anation of [Ti(H$_{2}$O)$_{6}$]³⁺ by H$_{2}$PO$_{4}$⁻ in aqueous medium to yield [Ti(H$_{2}$PO$_{4}$)(H$_{2}$O)$_{5}$]²⁺ and H$_{2}$O, ligand, in any protonation state: phosphate by ωB97M-V/SMD//B3LYP-D4 with 12 explicit outer waters (remark: this method missed its lab check; the method's mean absolute error on like measurements is 2.5 log units) -> log10 K$_{assoc}$ at T = 25 °C 0.7, Δ$_{r}$G° at 25 °C -3.8 kJ mol⁻¹